{"formula": "the gas-phase reaction Zr(N(CH3)2)4 → Zr(N(CH3)2)3 + N(CH3)2", "xc": "a collision-limit estimate on ωB97M-V//PBE0-D3(BJ) with Lindemann falloff", "remark": "not checked against measurements", "upper bound on the rate constant as log10(k/s⁻¹), 300 °C, 100 Pa N2": -14.6}
{"formula": "gas-phase reaction cyclo[C(C(CH2)(CH3))CHCHC(CH3)CHCH] → cyclo[C(C(CH2)2)CHCHC(CH3)CHCH] + H", "xc": "a collision-limit estimate on CCSD(T)//PBE0-D3(BJ) with Lindemann falloff", "remark": "not checked against measurements; the program warned about an electronic state", "upper bound on the rate constant as log10(k/s⁻¹), 300 °C, 100 Pa N2": -17.7}
{"formula": "gas-phase reaction Ti(N(CH3)2)2Cl2 → Ti(CH3NCH2)(N(CH3)2)Cl2 + H", "xc": "a collision-limit estimate on ωB97M(2)//PBE0-D3(BJ) with Lindemann falloff", "remark": "not checked against measurements", "upper bound on the rate constant as log10(k/s⁻¹), 300 °C, 100 Pa N2": -14.6}
{"formula": "gas-phase reaction Al(N(CH3)2)(C2H5)2 → Al(N(CH3)2)(C2H5) + C2H5", "xc": "a collision-limit estimate on ωB97M-V//PBE0-D3(BJ) with Lindemann falloff", "remark": "not checked against measurements", "upper bound on the rate constant as log10(k/s⁻¹), 300 °C, 100 Pa N2": -10.7}
{"formula": "the gas-phase reaction CH3NNH → CH3NN + H", "xc": "a collision-limit estimate on PBE0-D3(BJ) with Lindemann falloff", "remark": "not checked against measurements", "upper bound on the rate constant as log10(k/s⁻¹), 300 °C, 100 Pa N2": -9.0}
{"formula": "gas-phase reaction Ru(CH3)Cp(CO)2 → Ru(CH3)(CO)2 + Cp", "xc": "a collision-limit estimate on ωB97M(2)//PBE0-D3(BJ) with Lindemann falloff", "remark": "not checked against measurements; far from the other functionals", "upper bound on the rate constant as log10(k/s⁻¹), 300 °C, 100 Pa N2": -21.1}
{"formula": "the gas-phase reaction CH3CHCO → CH2CHCO + H", "xc": "a collision-limit estimate on PBE0-D3(BJ) with Lindemann falloff", "remark": "not checked against measurements", "upper bound on the rate constant as log10(k/s⁻¹), 300 °C, 100 Pa N2": -16.1}
{"formula": "gas-phase reaction Al(EtCp)(CH3)2 → Al(CH3)3 + cyclo[C(CH2)CHCHCHCH]", "xc": "transition-state theory on PBE0-D3(BJ) with Lindemann falloff", "remark": "the same calculation in ωB97M-V missed its lab check on main-group rates; a bond opens before this saddle, over an unknown barrier", "upper bound on the rate constant as log10(k/s⁻¹), 300 °C, 100 Pa N2": -4.6}